First-principles data

With harmonic transition-state theory on r2SCAN+rVV10//rev-vdW-DF2, we obtain for the bond-breaking step CH₃CH₂OH* → CH₃CHOH* + hydrogen adatom on ruthenium (0001) with a preadsorbed CH₂CHCHCH₂ density of 2.0 nm⁻² (1.02 nm² cell) (remark: the same calculation in rev-vdW-DF2 missed its lab check on clean surfaces' barriers) a log10(k1/s⁻¹), forward step, T = 200 °C of 6.3, a log10(k1/s⁻¹), forward step, T = 300 °C of 7.3, a log10(k1/s⁻¹), forward step, T = 400 °C of 8.1 and a log10 of the reverse rate constant in s⁻¹ at 300 °C, per site at unit coverages of 4.8.

Calculations on the reaction Ir(hfac)(CO)2* → Ir(CF3C(O)CC(CF3)O)(CO)2* + H* on Ir(211) precovered with 1.1 hfac per nm² (1.82 nm² cell, hfac: hexafluoroacetylacetonate) with harmonic transition-state theory on r2SCAN+rVV10//rev-vdW-DF2 (remark: the same calculation in rev-vdW-DF2 missed its lab check on clean surfaces' barriers; may be too fast, as any rise to the separated fragments isn't counted) yield a log10(k1/s⁻¹), forward step, T = 200 °C of -2.1, a log10(k1/s⁻¹), forward step, T = 300 °C of 0.5, a log10(k1/s⁻¹), forward step, T = 400 °C of 2.3 and a decadic logarithm of the reactive sticking coefficient at 300 °C in the absence of blocking by the layer of 0.0.

With harmonic transition-state theory on optB88-vdW//rev-vdW-DF2, we obtain for the reaction MoH2(cyclo[CCHCHCHCH])(Cp)* → MoH2(Cp)* + cyclo[CCHCHCHCH]* on Mo(321) (remark: the same calculation in rev-vdW-DF2 missed its lab check on barriers; an adsorbate's ring lies on the surface, and has nearly left its metal) a log10(k1/s⁻¹), forward step, T = 200 °C of 8.5, a log10(k1/s⁻¹), forward step, T = 300 °C of 9.3 and a log10(k1/s⁻¹), forward step, T = 400 °C of 9.9.

With harmonic transition-state theory on RPBE//rev-vdW-DF2, we obtain for the Rh(100)-mediated conversion of Rh(cyclo[C(CH₂)CHCHCHCH])(1,3-CHD)* to Rh(1,3-CHD)* and cyclo[C(CH₂)CHCHCHCH]* (chd: 1,3-cyclohexadiene) (remark: an adsorbate's ring lies on the surface, and has nearly left its metal) a log10(k1/s⁻¹), forward step, T = 200 °C of 10.4, a log10(k1/s⁻¹), forward step, T = 300 °C of 10.7 and a log10(k1/s⁻¹), forward step, T = 400 °C of 11.0.